Computed values

According to r2SCAN, a 2D sheet of ordered GeSe0.375S0.125Te0.5 (remark: doubtful) has an EA of 3.5 eV.